Simulation summary

the gas-phase dissociative electron attachment e⁻ + La(vinyl)Cl2 → LaCl2⁻ + C2H3 was studied in CCSD(T)//ωB97X-D3(BJ) (remark: not checked against measurements), where its thermochemical threshold energy at 0 K equals 1.99 eV.

Within CCSD(T)//ωB97X-D3(BJ), the gas-phase ion-pair formation e⁻ + B(SMe)3 → B(SMe)2⁺ + SMe⁻ + e⁻ (remark: not checked against measurements) is found to have a thermochemical threshold energy at 0 K of 8.82 eV.

the gas-phase dissociative ionization e⁻ + Hthd → (CH3)3CC(OH)CHCO + tBu⁺ + 2 e⁻ (parent molecule: 2,2,6,6-tetramethyl-3,5-heptanedione (enol)) was studied in ωB97M-V//ωB97X-D3(BJ), where its thermochemical threshold energy at 0 K equals 10.20 eV.

Within ωB97M-V//ωB97X-D3(BJ), the gas-phase dissociative ionization e⁻ + GeMe4 → GeMe3⁺ + CH3 + 2 e⁻ (remark: not checked against measurements) is found to have a thermochemical threshold energy at 0 K of 9.68 eV.

Within r2SCAN-D4//ωB97X-D3(BJ), SiCl⁻ formation by electron attachment to gas-phase SiClBr with loss of a neutral bromine atom (remark: not checked against measurements) is found to have a thermochemical threshold energy at 0 K of 2.41 eV.

the gas-phase dissociative electron attachment e⁻ + MoO(OEt) → MoO + OEt⁻ was studied in PBE0-D3(BJ)//ωB97X-D3(BJ) (remark: not checked against measurements), where its thermochemical threshold energy at 0 K equals 2.86 eV.

Within CCSD(T)//ωB97X-D3(BJ), the dissociative (e,2e) ionization of gas-phase C₂F₃Br to CF₂⁺ and neutral CFBr (parent molecule: bromotrifluoroethylene) is found to have a thermochemical threshold energy at 0 K of 14.91 eV.

the gas-phase dissociative electron attachment e⁻ + NHEt → C2H5 + NH⁻ (parent molecule: ethylaminyl radical) was studied in CCSD(T)//ωB97X-D3(BJ) (remark: not checked against measurements), where its thermochemical threshold energy at 0 K equals 2.99 eV.

Within PBE0-D3(BJ)//ωB97X-D3(BJ), the gas-phase dissociative ionization e⁻ + Ga(EtCp)Me2 → GaMe2 + EtCp⁺ + 2 e⁻ (remark: not checked against measurements; a ground state's spin is unsure) is found to have a thermochemical threshold energy at 0 K of 10.67 eV.

Within r2SCAN-D4//ωB97X-D3(BJ), the gas-phase dissociative ionization e⁻ + Hf(MeCp)(NMe2)2 → Hf(MeCp)(NMe2) + NMe2⁺ + 2 e⁻ (remark: not checked against measurements; a ground state's spin is unsure; the ion is taken intact, though it has a lower isomer) is found to have a thermochemical threshold energy at 0 K of 12.51 eV.

Within r2SCAN-D4//ωB97X-D3(BJ), electron-impact cracking of CF₂Cl₂ gas to CF₂Cl⁺ + Cl + 2e⁻ is found to have a thermochemical threshold energy at 0 K of 11.88 eV.

electron-impact cracking of FeOCl gas to FeCl⁺ + O + 2e⁻ was studied in B2GP-PLYP-D3(BJ)//ωB97X-D3(BJ) (remark: not checked against measurements; a ground state's spin is unsure), where its thermochemical threshold energy at 0 K equals 12.61 eV.

the gas-phase dissociative electron attachment e⁻ + tBuCOOH → (CH3)3CCO2 + H⁻ (parent molecule: pivalic acid) was studied in r2SCAN-D4//ωB97X-D3(BJ) (remark: not checked against measurements), where its thermochemical threshold energy at 0 K equals 3.54 eV.

the EI fragmentation of gaseous In(NCO) to In⁺ (In(NCO) + e⁻ → In⁺ + NCO + 2e⁻) was studied in B2GP-PLYP-D3(BJ)//ωB97X-D3(BJ) (remark: not checked against measurements), where its thermochemical threshold energy at 0 K equals 10.06 eV.

Within r2SCAN-D4//ωB97X-D3(BJ), the gas-phase dissociative electron attachment e⁻ + HfF4(NMe3) → HfF3(NMe3)⁻ + F (remark: not checked against measurements) is found to have a thermochemical threshold energy at 0 K of 6.68 eV.

the gas-phase dissociative ionization e⁻ + Si(vinyl)F → Si(vinyl) + F⁺ + 2 e⁻ was studied in PBE0-D3(BJ)//ωB97X-D3(BJ) (remark: not checked against measurements), where its thermochemical threshold energy at 0 K equals 23.48 eV.

the gas-phase ion-pair formation e⁻ + GeCl2(PMe3) → GeCl2⁻ + PMe3⁺ + e⁻ was studied in r2SCAN-D4//ωB97X-D3(BJ) (remark: not checked against measurements), where its thermochemical threshold energy at 0 K equals 7.20 eV.

the gas-phase dissociative electron attachment e⁻ + Zr(OtBu)3 → Zr(OtBu)2⁻ + OtBu was studied in r2SCAN-D4//ωB97X-D3(BJ) (remark: not checked against measurements), where its thermochemical threshold energy at 0 K equals 4.64 eV.

the gas-phase dissociative ionization e⁻ + HfCp2Me → HfCp2 + CH3⁺ + 2 e⁻ was studied in r2SCAN-D4//ωB97X-D3(BJ) (remark: not checked against measurements; a ground state's spin is unsure), where its thermochemical threshold energy at 0 K equals 13.15 eV.

Within PBE0-D3(BJ)//ωB97X-D3(BJ), the gas-phase dissociative ionization e⁻ + TiCp2Cl → TiCpCl⁺ + Cp + 2 e⁻ (remark: not checked against measurements) is found to have a thermochemical threshold energy at 0 K of 10.31 eV.

electron-impact cracking of OsO₂Cl₂ gas to OsO₂Cl⁺ + Cl + 2e⁻ was studied in ωB97M-V//ωB97X-D3(BJ) (remark: not checked against measurements), where its thermochemical threshold energy at 0 K equals 12.44 eV.

Within r2SCAN-D4//ωB97X-D3(BJ), the gas-phase dissociative electron attachment e⁻ + SiCl3(dmae) → SiCl2(dmae) + Cl⁻ (dmae: 2-dimethylaminoethoxo) (remark: not checked against measurements) is found to have a thermochemical threshold energy at 0 K of 0.79 eV.

the gas-phase dissociative ionization e⁻ + Rh(O)H2 → Rh(O)H⁺ + H + 2 e⁻ was studied in PBE0-D3(BJ)//ωB97X-D3(BJ) (remark: not checked against measurements), where its thermochemical threshold energy at 0 K equals 11.46 eV.

Within r2SCAN-D4//ωB97X-D3(BJ), the CoCl₂⁻ + H₂O⁺ ion-pair channel of gas-phase CoCl₂(OH₂) under electron impact (remark: not checked against measurements) is found to have a thermochemical threshold energy at 0 K of 10.51 eV.